First-principles data

With r2SCAN+rVV10, we obtain for an inhibitor layer of trimethoxy(phenyl)silane (bound by SiPh(OMe)3 → SiC9H13O3* + ½ H2) on bare Mo(110) (1.54 nm² cell) (remark: this method missed its lab check on layers' densities and losses) a saturation coverage (until sites run out or further molecules gain over 2.0 eV less than the first) of 1.3 molecules per nm².
With optB88-vdW//r2SCAN+rVV10, we obtain for an inhibitor layer of butyl(dimethylamino)dimethylsilane (bound by SiMe2(nBu)(NMe2) → SiC8H20N* + ½ H2) on bare TiN(100) slab (1.78 nm² periodic slab model) (remark: r2SCAN+rVV10 missed its lab check on layers' densities and losses; this layer may not form) a saturation coverage (until sites run out or further molecules gain over 0.5 eV less than the first) of 2.2 molecules per nm².
Calculations on an inhibitor layer of benzoic acid (bound by PhCOOH + NH2* → C7H5O2* + NH3) on amorphous Si3N4 surface with 4.3 NH2 nm⁻² and 4.3 NH nm⁻² (1.16 nm² periodic slab model) with ωB97M-V//r2SCAN+rVV10 (remark: r2SCAN+rVV10 missed its lab check on layers' densities and losses; one patch of a glass that a learned potential made; the slab has a lower form) yield a saturation coverage (until sites run out or further molecules gain over 0.6 eV less than the first) of 4.3 molecules per nm².
Calculations on an inhibitor layer of benzotriazole (bound by benzotriazole + OH* → C6H4N3* + H2O) on amorphous Al2O3 with 7.2 OH per nm² (1.11 nm² cell) with rev-vdW-DF2//r2SCAN+rVV10 (remark: r2SCAN+rVV10 missed its lab check on layers' densities and losses; one patch of a glass that a learned potential made; the slab has a lower form) yield a saturation coverage (until sites run out or further molecules gain over 0.8 eV less than the first) of 3.6 molecules per nm².